Calculated properties

| Crystal | Symmetry | Case | Theory | Remark | Result | expt. |
|---|---|---|---|---|---|---|
| YScAl2N4 (yttrium scandium aluminum nitride) | P2/m, no. 10 | biaxial ε∥ = -0.5%, (001) plane | SevenNet-0 (machine-learned potential) | - | energy relative to the unstrained cell 0.718 meV/atom; mean in-plane stress, positive in tension -2.139 GPa | - |
| paraelectric LiNbO3 | - | - | PBEsol | - | shear modulus (Hill average) 95.02 GPa; Young's modulus (Hill average) 236.0 GPa; elastic constant C11 281.2 GPa; elastic constant C12 71.07 GPa; elastic constant C13 99.88 GPa | LiNbO3 (R3c): shear modulus 68 GPa, Young's modulus 170 GPa |
| HfSSe | P2/m, no. 10 | biaxial ε∥ = +1.5%, (100) plane | PBE+D3(BJ) | - | longest distance from S to its first shell of neighbours 2.561 Å; strain normal to the (100) plane -0.611 % | - |
| Ti2SiC | P-6m2, no. 187 | - | rev-vdW-DF2 | doubtful: it includes the strain energy of another functional's geometry | energy of formation -0.5 eV/atom | - |